First-principles data

At the r²SCAN+rVV10 level, pyridine adsorbed on Ru(0001), with a quarter layer of O in hcp hollows (2×2) (molecular adsorption, coverage 0.99 nm⁻²) shows a shortest interfacial N-Ru bond, adsorbate N to substrate Ru of 2.21 Å and a largest Δr(C–N) upon adsorption of 0.013 Å.